Simulation summary

With r²SCANh, we obtain for Li4Sr4Sb3As (space group #6) a calculated E_g^dir of 1.57 eV, a calculated band gap with SOC of 1.42 eV, a calculated density of 4.29 g/cm³ and an energy above the convex hull of competing phases of 12 meV per atom.
Calculations on MnIr2Pd (space group P4/nmm) with r²SCAN yield an average volume per atom of 14.3 A^3/atom.